Calculated properties

CoZnSn, (100) film, about 10 Å thick (on the ordered crystal's own axes), with Cu for the outermost Co
functional: LDA
workfunction: 4.58 eV

MgRuNiGa in #216, neutral Mg-on-Ga antisite, 32-atom cell
functional: HSE06
density of electronic states g(E) within roughly 0.4 eV on either side of the Fermi level: 0.322 states/eV per atom

Ba2Ga3Si in P-6m2, Al substituting for Si, 1 in 4
functional: PBEsol
substitution energy E_sub: 0.31 eV

MgPb3Te2SSe in #1
functional: MACE-MPA-0 (machine-learned potential)
enthalpy of mixing ΔH_mix from the Cm end members MgPb3S3Se and MgPb3Te3Se: 17.93 meV/atom

Zr4Ru in #87
functional: v2-sregTM
density of electronic states g(E) within roughly 0.2 eV on either side of the Fermi level: 1.116 states/eV per atom

HfZr2PdNiCuAl3 in #6
functional: PET-OMat-S (machine-learned potential)
B0: 125 GPa

Ba2Sr3Ca4 in #12
functional: HSE06
density of electronic states g(E) within roughly 0.4 eV on either side of the Fermi level: 1.066 states/eV per atom

TiSnSi2O8 in #47
functional: MACE-MPA-0 (machine-learned potential)
arithmetic mean of the Voigt and Reuss shear moduli: 122.1 GPa
Hill-averaged Young's modulus: 307.9 GPa
highest Γ-point phonon frequency of the simulation cell: 890.2 cm-1
νH: 0.261
polycrystalline longitudinal elastic wave velocity vl: 8.794 km/s
transverse sound velocity vt of the polycrystalline aggregate: 5.000 km/s

SiTe, Al substituting for Si in a sheet, 1 in 18
functional: r²SCAN+D3(BJ)-ATM
remark: doubtful
substitution energy E_sub: -0.65 eV

Rb4PtAsP in #12
functional: PBEsol
density of electronic states g(E) within roughly 0.4 eV on either side of the Fermi level: 0.686 states/eV per atom
enthalpy of mixing ΔH_mix from the R-3m end members Rb4PtAs2 and Rb4PtP2: -0.682 meV/atom

Rh2CuAl in #225, Pt substitutional on Cu, 1 in 8
functional: HSE06
substitution energy E_sub: 0.59 eV

Ru2RhCo2Al5 in #1, Pt substitutional on Co (14-fold site), 1 in 6
functional: r²SCAN+rVV10
density of electronic states g(E) within roughly 0.4 eV on either side of the Fermi level: 0.329 states/eV per atom

Mn4CuS8 in F-43m
functional: HSE06
remark: not the ground state
net spin moment: 1.00 Bohr magnetons per atom

ThPdPb in #216, neutral Th vacancy defect, 24-atom cell, from the pure elements
functional: PBEsol
remark: doubtful
defect formation energy: 4.45 eV

ordered RuGe0.125Si0.875 in #123, Sb substitutional on Si (site 5 of 5), 14.3% Sb
functional: optB88-vdW
density of electronic states g(E) within roughly 0.4 eV on either side of the Fermi level: 0.281 states/eV per atom

cubic InN
functional: N12-SX
theoretical largest energy gap near the Fermi level: 0.664 eV
theoretical ε(lowest unoccupied) − ε(highest occupied): 0.664 eV
experiment: band gap 0.61 eV (zincblende, direct)